formula	symmetry	method	modulus of rigidity (G) [GPa]	Young's modulus of elasticity [GPa]
HfPbO3	Pnma	r²SCAN	77	200
Zr6GeN2Te	Pmmn	PBEsol	85	216
PtRu	R-3m	r²SCAN	105	282
RhHg7Mg8Te16	R3m	r2SCAN+rVV10	13	36
Bi2CdO6	P321	r²SCAN	42	113
Mo8Co7CuSr16O48	P-1	r2SCAN+U	58	153
Ni9Sr2B	P6/mmm	r²SCAN	61	159
BeWH4CO4	F-43m	r2SCAN+rVV10	33	88
NdP2	P21/c	r²SCAN	53	130
half-Heusler AlLiGe	-	r²SCAN	59	134
2H-WSeS	P63mc	r2SCAN+rVV10	41	99
Mn2FeCr5N8	P4/mmm	r²SCAN	163	401
Rh3NiO8	P2	r²SCAN	102	262
Pt7IrTi8Ge8	F-43m	r²SCAN	58	156
L12 AlHf3	-	r²SCAN	71	176
CuAu-ordered In0.5Ga0.5Sb	-	r2SCAN+rVV10	27	69
BeCO3	P4122	r²SCAN	30	79
BiSbO3	Pnma	r2SCAN+rVV10	18	46
SnRh4Co4Mn4Sb3	Cmmm	r²SCAN	79	206
Cd3Hg2SeS4	I-4m2	r2SCAN+rVV10	14	38
Fe3Mn3Si2	R3m	r²SCAN	44	120
Hf3Sc2CN4	Cmcm	r²SCAN	189	452
GaMo2N	P-6m2	r²SCAN	140	353
Y8LaBa3O16	Pmn21	r²SCAN	65	166
Si3O3N2	Cmc21	r²SCAN	81	205
PdCaC3	P6/mmm	r²SCAN	69	174
Pt3Zr	P63/mmc	r²SCAN	108	281
CuPt2O3	P2/m	r²SCAN	43	120
Ca3Cu12NiO16	Fmm2	r²SCAN	57	154
ThOS	P213	r2SCAN+rVV10	37	100
wurtzite BeTe	-	r2SCAN+rVV10	43	104
InSbO4	I41md	r2SCAN+rVV10	69	186